Computed values

r2SCAN+rVV10 run on single Au atom on freestanding pristine monolayer 1T-HfS₂, at its landing site (remark: the spin state depends on the k-mesh) finished: Hirshfeld moment of Au = 0.01 μB, net spin moment = 1 μB